DFT results

wurtzite gallium(III) nitride [No. 186], V_N-V_Ga, charge -1, spin 1/2, about C1 symmetry, nucleus: Ga with 4 N at 1.92 to 1.96 Å, 1.92 Å from the atom with the most spin, the higher in isotropic coupling's size of 2 such by HSE06 (remark: the isotropic part lacks core polarization) → isotropic ⁶⁹Ga hyperfine coupling a -101 MHz, axial ⁶⁹Ga hyperfine coupling b (A∥ = a + 2b) 1.11 MHz